First-principles data

Crystal; Space group; Functional; Result
La2NiSb; Pnma; r2SCAN meta-GGA; volume 28.1 Å³ per atom
Cs2TlMgBr6; Fm-3m; r2SCAN+rVV10; net spin moment 0.00 Bohr magnetons per atom